Calculated properties

We ran DFT-PBEsol on a neutral Rb vacancy (6-fold site) in Rb3CrH6 [Fm-3m] (40-atom cell) and found that its average outward movement of the atoms coordinating the defect site is 0.007 angstrom and its max. displacement of host atoms is 0.229 angstrom. When the neutral V_{Pt} defect in Pt4CaP2 [P4_2/mnm] (cell size N_atoms = 28) is calculated with DFT-r2SCAN, the average outward movement of the atoms coordinating the defect site is -0.106 angstrom and the max. displacement of host atoms is 0.459 angstrom.